First-principles data

Q: What does PBEsol give for the (100) surface of LuCoC (space group P21/c) (no spin)?
A: The work function is 2.52 eV.

Task: estimate the r²SCAN+rVV10 result for the (11-20) surface plane of Co3MnV2 (space group P-3m1).
Answer: work function 4.65 eV

Task: estimate the r2SCAN result for the (101) surface plane of AgFe (space group P4/mmm).
Answer: work function 4.53 eV

Q: What does r2SCAN give for the (21-31) surface plane of AlMn3 (space group P63/mmc)?
A: The work function is 4.04 eV.

Q: What does r2SCAN give for the (10-12) surface of Y2BiSe (space group P63/mmc)?
A: The work function is 3.50 eV.

Task: estimate the r2SCAN result for the (310) surface plane of V5TaC3 (space group C2/m).
Answer: work function 3.62 eV

Q: What does r2SCAN give for the (013) surface plane of MnHfAs (space group Pnma)?
A: The work function is 3.85 eV.

Task: estimate the r2SCAN result for the (110) surface plane of PdFeSi (space group Pnma).
Answer: work function 4.49 eV

Task: estimate the r2SCAN result for the (112) surface of TiMnSi (space group Pnma).
Answer: work function 4.33 eV

Q: What does r2SCAN give for the (310) surface plane of AlCoMn (space group P42/mnm)?
A: The work function is 4.11 eV.

Q: What does r2SCAN give for the (101) surface plane of PtRhMn2 (space group I4/mmm)?
A: The work function is 4.14 eV.

Task: estimate the r2SCAN result for the (111) surface plane of GaIr8Ti3 (space group P4/mmm).
Answer: work function 4.45 eV

Q: What does r2SCAN give for the (111) surface plane of Pt3Ge2 (space group Cmcm)?
A: The work function is 5.04 eV.

Task: estimate the PBEsol result for the (103) surface plane of BeCuCo (space group P4/mmm).
Answer: work function 5.08 eV

Task: estimate the r2SCAN result for the (001) surface plane of Mn4VB3 (space group I4/mcm).
Answer: work function 4.55 eV

Q: What does r2SCAN give for the (001) surface of Li7Nb12O24 (space group P-1)?
A: The work function is 3.36 eV.

Q: What does PBEsol give for the (111) surface plane of AlRe3 (space group Pm-3n)?
A: The work function is 4.76 eV.

Q: What does r²SCAN+rVV10 give for the (001) surface plane of SnHgMn2 (space group C2/m)?
A: The work function is 4.29 eV.

Task: estimate the PBEsol result for the (102) surface plane of NiCo (space group Pnma).
Answer: work function 4.97 eV

Task: estimate the r2SCAN result for the (101) surface of Fe5Si2B (space group I4/mcm).
Answer: work function 4.30 eV

Task: estimate the r2SCAN result for the (103) surface of ThCr2Si2-type BaPd2As2 (space group I4/mmm).
Answer: work function 3.43 eV

Q: What does r2SCAN give for the (100) surface plane of CuMn2 (space group Fmmm)?
A: The work function is 3.80 eV.

Task: estimate the r2SCAN result for the (111) surface plane of FeMn3 (space group P4/mmm).
Answer: work function 4.64 eV

Task: estimate the r2SCAN result for the (131) surface of MnFeB (space group Cmcm).
Answer: work function 4.12 eV